First-principles data

| formula | space group | theory | formation energy [eV per atom] |
|---|---|---|---|
| FeMoV6 | Pm-3, no. 200 | DFT-r2SCAN | 0.02 |
| BaSrIn4O8 | P-31m | DFT-HSE06 | -1.88 |